{"compound": "Ge(100)-(2×1):H with one H per dimer atom", "system": "etch step (*Ge)GeF3 → *GeF + GeF2(g) (GeF2 leaving; once the site has reacted with 2 HF), 1.28 nm² cell", "method": "r2SCAN+rVV10", "remark": "so low a frequency is only rough", "TS imag. freq. (lower limit) [cm^-1]": 144}
{"compound": "α-cristobalite SiO2(101) with 4.9 single silanols per nm²", "system": "reaction Ga-O-H* + Ti(OMe)4 → Ga-O-Ti(OMe)3* + MeOH (next cycle's ligand exchange; following O-H* + GaMe3 → O-GaMe2* + CH4 and then O-GaMe2* + H2O → O-GaMe(OH)* + CH4 and then O-GaMe(OH)* + H2O → O-Ga(OH)2* + CH4; the grafted Ga is bonded to one O and one OH of the surface), 1.63 nm² cell", "method": "r2SCAN+rVV10", "remark": "the reference surface relaxed to a lower form; the starting fragment isn't quite the equation's; so low a frequency is only rough", "lower bound on the imaginary barrier frequency ω‡ [cm^-1]": 74}
{"compound": "bare GaN(10-10)", "system": "reaction TiCl4 → TiCl3* + Cl* (dissociative adsorption), 0.99 nm² cell", "method": "r2SCAN+rVV10", "remark": "other bonds change too; the saddle covers only a later part of the step; so low a frequency is only rough", "lower bound on the imaginary barrier frequency ω‡ [cm^-1]": 82}